DFT results

compound  space group  system  method  computed band-gap energy [eV]
tetragonal Nb5S2(110)  I4/mmm, no. 139  slab thickness = 11.8 Å  HSE06  0.00